First-principles data

formula & system & theory & remark & log10 of the net rate per site in s⁻¹, ignoring competing reactions (150 °C) & log10 of the net rate per site in s⁻¹, ignoring competing reactions (250 °C) & log10 of the net rate per site in s⁻¹, ignoring competing reactions (350 °C) \\
\hline
a-SiO2 with a surface OH coverage of 4.1 per nm² & reaction [C4H9O3P]H* + RuCp2 → [C4H9O3P]Ru(C5H5)* + CpH (RuCp2 = bis(cyclopentadienyl)ruthenium) at a full inhibitor layer of butylphosphonic acid (bound by BuPO3H2 + OH* → PC4H10O3* + H2O; 3.4 per nm²), 1.45 nm² cell, gas at 10 Pa & transition-state theory on rev-vdW-DF2//r2SCAN+rVV10 & not checked against measurements; one patch of a glass that a learned potential made; the slab has a lower form; with estimated vibrations & -24.9 & -20.3 & -17.1 \\